Crystal & System & Theory & Remark & Result \\
\hline
Ti(NH$_2$)$_3$Cl + NH$_3$ → Ti(NH$_2$)$_4$ + HCl (gas-phase protonolysis) & - & ωB97M-V//ωB97X-D3(BJ) & this method missed its lab check on transition metals' reaction enthalpies & H(products) − H(reactants) at 298 K 98.9 kJ/mol; ΔG$_{rxn}$ (100 °C, 1 bar) 97.5 kJ/mol; ΔG$_{rxn}$ (200 °C, 1 bar) 96.8 kJ/mol; ΔG$_{rxn}$ (300 °C, 1 bar) 95.8 kJ/mol; ΔG$_{rxn}$ (400 °C, 1 bar) 94.6 kJ/mol \\
gas-phase oxidative addition of CH$_3$OH to Cu(acac) to form CuH(CH$_3$O)(acac) & acac: acetylacetonate & r²SCAN-D4//ωB97X-D3(BJ) & the same calculation in ωB97M-V missed its lab check on transition metals' reaction enthalpies; a species has a lower, rearranged form & H(products) − H(reactants) at 298 K 19.6 kJ/mol \\
WOCl$_2$I$_2$ + HI → WOClI$_3$ + HCl (gas-phase protonolysis) & - & PW6B95-D3(BJ)//ωB97X-D3(BJ) & the same calculation in ωB97M-V missed its lab check on transition metals' reaction enthalpies & H(products) − H(reactants) at 298 K 4.6 kJ/mol \\
gas-phase reaction Hf(CH3)2Cp2 + cyclo[OSiH2OSiH2OSiH2OSiH2] → Hf(OSiH2OSiH2OSiH2OSiH2(cyclo[CHCHCHCHCH]))(CH3)2Cp & second reactant: a molecular model of a siloxane ring of four Si; surface modeled: silica & PW6B95-D3(BJ)//ωB97X-D3(BJ) & not checked against measurements & H(products) − H(reactants) at 298 K 66.5 kJ/mol \\
Al(C$_2$H$_5$)$_2$I + HI → Al(C$_2$H$_5$)I$_2$ + C$_2$H$_6$ (gas-phase protonolysis) & - & CCSD(T)//ωB97X-D3(BJ) & - & H(products) − H(reactants) at 298 K -155.1 kJ/mol \\
bimolecular gas-phase insertion step SiCl$_2$ + CoCl$_2$ → Co(SiCl$_3$)Cl & - & r²SCAN-D4//ωB97X-D3(BJ) & the same calculation in ωB97M-V missed its lab check on transition metals' reaction enthalpies; a ground state's spin is unsure & H(products) − H(reactants) at 298 K -106.8 kJ/mol \\
oxidative addition of SiH$_2$Cl$_2$ to Rh(hfac)(CO) in the gas phase, giving RhH(SiHCl$_2$)(hfac)(CO) & hfac: hexafluoroacetylacetonate & r²SCAN-D4//ωB97X-D3(BJ) & the same calculation in ωB97M-V missed its lab check on transition metals' reaction enthalpies & H(products) − H(reactants) at 298 K -202.0 kJ/mol \\
gas-phase silylation Hf(N(CH3)2)3Cp + SiH4 → Hf(N(CH3)2)2(SiH3)Cp + HN(CH3)2 & - & ωB97M-V//ωB97X-D3(BJ) & not checked against measurements & H(products) − H(reactants) at 298 K 75.7 kJ/mol; ΔG$_{rxn}$ (100 °C, 1 bar) 63.1 kJ/mol; ΔG$_{rxn}$ (200 °C, 1 bar) 59.6 kJ/mol; ΔG$_{rxn}$ (300 °C, 1 bar) 56.1 kJ/mol; ΔG$_{rxn}$ (400 °C, 1 bar) 52.6 kJ/mol \\
vapor-phase ligand metathesis of SiBr$_4$ with SiCl$_4$ giving SiBr$_3$Cl and SiBrCl$_3$ & - & PW6B95-D3(BJ)//ωB97X-D3(BJ) & not checked against measurements & H(products) − H(reactants) at 298 K 1.6 kJ/mol \\
MoBr$_4$ + N$_2$H$_4$ → Mo(NH$_2$NH)Br$_3$ + HBr (gas-phase protonolysis) & - & PBE0-D3(BJ)//ωB97X-D3(BJ) & the same calculation in ωB97M-V missed its lab check on transition metals' reaction enthalpies & H(products) − H(reactants) at 298 K -2.3 kJ/mol \\
the gas-phase ligand exchange Ti(N(CH3)2)2Cl2 + Al(CH3)3 → Ti(N(CH3)2)2(CH3)Cl + Al(CH3)2Cl & - & r²SCAN-D4//ωB97X-D3(BJ) & not checked against measurements & H(products) − H(reactants) at 298 K 26.4 kJ/mol \\
Sn(CH$_3$)$_3$F + HF → Sn(CH$_3$)$_2$F$_2$ + CH$_4$ (gas-phase protonolysis) & - & PW6B95-D3(BJ)//ωB97X-D3(BJ) & - & H(products) − H(reactants) at 298 K -93.9 kJ/mol \\
gas-phase reaction CH2CCHNH2 → CHCCHNH + H2 & - & r²SCAN+rVV10//PBE0-D3(BJ) & not checked against measurements & 298 K enthalpy of reaction 137.1 kJ/mol \\
Ti(CH$_3$CH(CH$_3$)O)4(g) + HCOOH(g) → Ti(CH$_3$CH(CH$_3$)O)3(HCOO)(g) + CH$_3$CH(CH$_3$)OH(g) & - & PBE0-D3(BJ)//ωB97X-D3(BJ) & the same calculation in ωB97M-V missed its lab check on transition metals' reaction enthalpies & H(products) − H(reactants) at 298 K -2.8 kJ/mol \\
WH$_3$Br$_2$ + H$_2$ → WH$_4$Br + HBr (gas-phase protonolysis) & - & CCSD(T)//ωB97X-D3(BJ) & the same calculation in ωB97M-V missed its lab check on transition metals' reaction enthalpies; strong spin-orbit coupling is left out & H(products) − H(reactants) at 298 K 151.5 kJ/mol \\
gas-phase ligand exchange Ti(CH3)CpCl2 + Al(CH3)3 → Ti(CH3)2CpCl + Al(CH3)2Cl & - & r²SCAN-D4//ωB97X-D3(BJ) & not checked against measurements & H(products) − H(reactants) at 298 K 17.4 kJ/mol \\
the gas-phase ligand exchange Hf(C2H5)2F2 + Zn(C2H5)2 → Hf(C2H5)3F + Zn(C2H5)F & - & r²SCAN-D4//ωB97X-D3(BJ) & not checked against measurements & H(products) − H(reactants) at 298 K 122.1 kJ/mol \\
the gas-phase oxidative addition Pt(CH3)2(CO) + HBr → PtH(CH3)2Br(CO) & - & CCSD(T)//ωB97X-D3(BJ) & the same calculation in ωB97M-V missed its lab check on transition metals' reaction enthalpies; a species has a lower, rearranged form & H(products) − H(reactants) at 298 K -72.5 kJ/mol \\
the gas-phase protolysis WCl6 + H2O2 → W(OOH)Cl5 + HCl & - & r²SCAN-D4//ωB97X-D3(BJ) & the same calculation in ωB97M-V missed its lab check on transition metals' reaction enthalpies & H(products) − H(reactants) at 298 K -36.1 kJ/mol \\
gas-phase protonolysis CuI + HN(CH$_3$)$_2$ → Cu(N(CH$_3$)$_2$) + HI & - & PW6B95-D3(BJ)//ωB97X-D3(BJ) & the same calculation in ωB97M-V missed its lab check on transition metals' reaction enthalpies & H(products) − H(reactants) at 298 K 193.5 kJ/mol \\
gas-phase oxidative addition Rh(C$_2$H$_4$)(acac) + CH$_3$OH → RhH(C$_2$H$_4$)(CH$_3$O)(acac) & acac: acetylacetonate & PW6B95-D3(BJ)//ωB97X-D3(BJ) & the same calculation in ωB97M-V missed its lab check on transition metals' reaction enthalpies & H(products) − H(reactants) at 298 K -26.1 kJ/mol \\
the gas-phase ligand exchange Ir(CH3)F5 + Al(CH3)3 → Ir(CH3)2F4 + Al(CH3)2F & - & PW6B95-D3(BJ)//ωB97X-D3(BJ) & not checked against measurements; strong spin-orbit coupling is left out & H(products) − H(reactants) at 298 K -298.4 kJ/mol \\
the gas-phase oxidative addition Rh(C2H4)(acac) + PH3 → RhH(C2H4)(acac)(PH2) & acac: acetylacetonate & r²SCAN-D4//ωB97X-D3(BJ) & the same calculation in ωB97M-V missed its lab check on transition metals' reaction enthalpies; the bond is only partly broken in the product & H(products) − H(reactants) at 298 K -147.9 kJ/mol \\
gas-phase abstraction NbH3Cp2 + NH2 → NbH2Cp2 + NH3 & - & PW6B95-D3(BJ)//ωB97X-D3(BJ) & the same calculation in ωB97M-V missed its lab check on transition metals' reaction enthalpies & H(products) − H(reactants) at 298 K -190.8 kJ/mol \\